Compound; Symmetry; System; Functional; Remark; Result
Y2Pd5Si2; P4/mmm; Zn substituting for Si, 1 in 8; HSE06; doubtful: it includes the strain energy of another functional's geometry; substitutional energy 1.2 eV
SrGa2Al6; P4/mmm; -; r2SCAN; -; density of states N(E) averaged over approximately EF ± 0.4 eV 0.390 states/eV per atom
Ti3Fe4Ga; P4/mmm; (110) surface, 4.1 Å film; SOGGA; doubtful; "density of states N(E) averaged over approximately EF ± 0.2 eV 1.163 states/eV per atom; spin polarisation of the electronic states near the Fermi level -48.44 %; maximum atom-resolved spin moment 1.607 μ_B"
NbNi4Al5; P4/mmm; (101) surface, 8.4 Å film; r2SCAN; -; "average nearest-neighbor distance ⟨dNN⟩ 2.449 Å; slab thickness d between the centres of the outermost atoms 7.629 Å; shortest interatomic distance 2.349 Å"
NaBeP; P4/nmm; -; rMGGAC; -; theoretical lowest direct band-gap energy E_dir 2.435 eV
(001) Sc5TiIn6 surface; Immm; thickness t = 6.6 Å; r2SCAN; -; magnetic moment per atom 0.3 Bohr magnetons per atom
Sn2MnTe4; C2/m; -; MACE-MPA-0 (machine-learned potential); -; K0 30 GPa
HfTiCu2Ge4; P4mm; W(Ti) defect, 1 out of 4; r2SCAN; -; "cell length a 3.709 Å; c lattice constant 8.965 Å; mean dopant–neighbour distance over the 12 closest atoms 2.817 Å; change in average atomic volume -0.581 %"